Calculated properties

c-In2O3, Cr on the In site, charge +1, spin 1, on the In site with 6 O at a mean 2.19 Å, about C2 symmetry, nucleus: In with 6 O at 2.16 to 2.30 Å, 3.35 Å from the atom with the most spin, mean of 2 alike / HSE06 (remark: the isotropic part lacks core polarization) / smallest-magnitude principal value of the ¹¹⁵In hyperfine tensor: 37.5 MHz / intermediate-magnitude principal value of the ¹¹⁵In hyperfine tensor: 37.7 MHz / largest-magnitude principal value of the ¹¹⁵In hyperfine tensor: 41.2 MHz
InGaZnO4 (P2/m), In monovacancy, Ga and Zn ordered in rows, charge -1, spin 1, on the In site with 6 O at a mean 2.19 Å, about C2h symmetry, nucleus: In with 6 O at 2.09 to 2.26 Å, 2.23 Å from the atom with the most spin, mean of 4 alike / HSE06 (remark: this charge is never the stable one; the isotropic part lacks core polarization) / smallest-magnitude principal value of the ¹¹⁵In hyperfine tensor: -38.3 MHz / intermediate-magnitude principal value of the ¹¹⁵In hyperfine tensor: -38.7 MHz / largest-magnitude principal value of the ¹¹⁵In hyperfine tensor: -41.7 MHz